Relaxed structures from a DFT study of a free-standing (110) film of 6 cation layers cut from tetragonal (P42/nmc) Hf0.5Zr0.5O2; indexed on a 3.6 × 3.6 × 5.2 Å cell, Hf and Zr in alternate planes, with 2 × (O replaced by 2 F) on each face per 26 Å² cell

They can include metastable forms, forms that only their symmetry keeps from distorting, and reference structures, such as a clean host or a free molecule. Many lattices were held, and may come from another functional. Learned potentials proposed many of the starting structures, and made any amorphous part.

A film (8 F, 6 Hf, 20 O and 6 Zr atoms), relaxed in r2SCAN+rVV10:
40
Lattice="5.0625 0 0 0 5.1806 0 0 0 29.4" pbc="T T F"
F 1.556 4.087 6.984
F 4.072 4.744 7
F 1.1 1.638 7.27
F 3.639 2.071 7.355
Zr 2.557 0.404 8.148
Hf 0.059 3.279 8.153
O 0.864 4.953 9.19
O 3.45 3.94 9.295
O 3.273 1.275 9.829
O 0.784 2.397 9.775
Zr 4.984 0.579 10.812
Hf 2.547 2.99 10.855
O 1.252 4.255 11.877
O 1.228 1.632 12.038
O 3.783 4.515 12.065
O 3.765 1.974 12.227
Zr 2.414 0.473 13.265
Hf 0.14 3.118 13.254
O 1.051 4.673 14.388
O 1.421 2.092 14.451
O 3.659 0.922 14.846
O 3.876 3.525 14.789
Hf 2.701 2.389 16.006
Zr 4.886 4.983 16.013
O 1.26 1.022 16.996
O 1.283 3.6 16.987
O 3.81 1.196 17.401
O 3.798 3.768 17.382
Hf 0.187 2.413 18.365
Zr 2.348 4.999 18.371
O 1.567 1.453 19.489
O 0.94 4.039 19.477
O 4.038 2.565 20.034
O 3.544 5.159 20.054
Hf 2.728 1.547 21.181
Zr 4.864 4.138 21.191
F 1.476 0.007 21.895
F 1.078 2.583 21.895
F 4.049 0.51 22.416
F 3.524 3.073 22.409
